DFT results

According to PET-OMat-S (machine-learned potential), PtInGa (P4/nmm) has a bulk modulus of 88 GPa.
According to PET-OMat-S (machine-learned potential), Cs2CdSbH (P2_1/m) has a bulk modulus of 11 GPa.
At the MACE-MPA-0 (machine-learned potential) level, NbCo3NiAg (Cc) shows a bulk modulus of 202 GPa.
At the MACE-MPA-0 (machine-learned potential) level, Ta4WC4 (I4/m) shows a bulk modulus of 304 GPa.
According to SevenNet-l3i5 (machine-learned potential), ScPt2Co (P4/mmm) has a bulk modulus of 191 GPa.
At the Stillinger-Weber (force field) level, Cd4ZnSeTe4 (I-4m2) shows a bulk modulus of 47 GPa.
At the r2SCAN level, HfIrCuIn (F-43m) shows a bulk modulus of 176 GPa.
At the MACE-MPA-0 (machine-learned potential) level, Fe3Co3Pt2Ni2 (P4mm) shows a bulk modulus of 205 GPa.